Q: What does r2SCAN meta-GGA give for Ca_Os at the (0001) I2 stacking fault in osmium (P6_3/mmc, no. 194) (remark: this method missed its lab check; the reference site may not be converged)?
A: The change in the fault energy per 1% of sites (estimated for a dilute random solution) is -61.4 mJ/m².